[r²SCAN] N_O in low-density a-InGaZnO4 (4.75 g/cm³), on O site, pre-defect bond distances to Zn/In/In = 2.06/2.07/2.09 Å (remark: a learned potential made the glass; not checked against measurements, and a related check on crystals missed; one site in one model): reaction energy E_r for occupying the vacant O site from ½N2 (charge state going from 0 to -1, electron chemical potential at the CBM, negative if downhill) = 1.22 eV, reaction energy E_r for occupying the vacant O site from ½N2 (charge state going from +2 to -1, electron chemical potential at the CBM, negative if downhill) = 0.59 eV